Computed values

Formula	Symmetry	System	Functional	Remark	Direction-averaged lattice thermal conductivity at 300 K from the phonon BTE with a machine-learning interatomic potential [W/(m·K)]	MLIP-BTE average κ_lat at 300 K with no isotope scattering [W/(m·K)]
RbLi5Ca3B21F6	P4/mmm	temperature: 300	Boltzmann equation in PET-MAD, on a structure that the potential relaxed and DFT didn't	without scattering by electrons	5.43	6.36